{"formula": "TlCuZrTe3", "sg": "Cmcm, orthorhombic", "xc": "r2SCAN+rVV10", "density [g cm⁻³]": 7.36, "signed distance to the hull of all other phases (positive above) [meV per atom]": -23, "crystal binding energy relative to isolated atoms [eV/atom]": 4.01}
{"formula": "Li6AsF3", "sg": "Cmcm, orthorhombic", "xc": "HSE", "calculated energy gap [eV]": 2.9}
{"formula": "LiB3O5", "sg": "P212121, orthorhombic", "xc": "r²SCAN", "enthalpy of formation [eV/atom]": -2.5, "experimental value": "Li2B6O10 (Pna21): formation enthalpy -1113.7 kcal/mol (polycrystal, 298 K, solution calorimetry)"}
{"formula": "Cr2F5", "sg": "Imma, orthorhombic", "xc": "r2SCAN+U", "density [g cm⁻³]": 3.04, "signed distance to the hull of all other phases (positive above) [meV per atom]": 47}